Simulation summary

Q: What does B3LYP give for monoclinic CaCu₃Si₂Ge₂O₁₂ [No. 12]?
A: The S-wave velocity of the polycrystalline material is 5.163 km/s and the Debye temperature from elastic constants is 816.7 K.

Q: What does EAM (force field) give for hexagonal Ni₆CoPt [No. 187]?
A: The S-wave velocity of the polycrystalline material is 2.499 km/s and the Debye temperature from elastic constants is 373.7 K.

Q: What does SevenNet-0 (machine-learned potential) give for orthorhombic ZrAuCu₂Ni₂ [No. 44]?
A: The S-wave velocity of the polycrystalline material is 2.079 km/s and the Debye temperature from elastic constants is 290.8 K.

Q: What does DFT-PBEsol give for MgY2Ni9 [R3m]?
A: The S-wave velocity of the polycrystalline material is 2.971 km/s and the Debye temperature from elastic constants is 417.0 K.